Computed values

Hf3TaRu4 [P4/mmm, no. 123], Zr substitutional on Hf (site 2 of 2), on 1 of 12 sublattice sites; r2SCAN+rVV10 (remark: doubtful: it includes the strain energy of another functional's geometry); ΔE_sub: 0.30 eV
Li2Cu2TiS4 [I-42m, no. 121], neutral Cu vacancy, supercell of 36 atoms; HSE06; theoretical maximum gap around the Fermi energy: 2.364 eV; theoretical HOMO-LUMO energy gap ΔEHL: 0.000 eV
CaMgS2, (001) film, about 8 Å thick (on the ordered crystal's own axes), with Mn for the outermost Mg; PBEsol+DMFT; largest long-lived d-shell local moment in the paramagnetic state: 4.773 μB; largest instantaneous d-shell magnetic moment: 4.796 μB
Zr3O [R-3c, no. 167], (10-10) face, 8.1 Å slab; vdW-DF-cx (remark: doubtful: it includes the strain energy of another functional's geometry); E_surf: 2.27 J/m2